Calculated properties

compound	system	functional	chlorine–sulfur separation in the transition state for the bond that breaks [Å]
bare (110) surface of GaAs	etch step SOCl2(g) → Cl (on 1 Ga) + SOCl (on 1 As) (SOCl2 breaking its S-Cl bond), A_cell = 1.35 nm²	r2SCAN+rVV10	2.25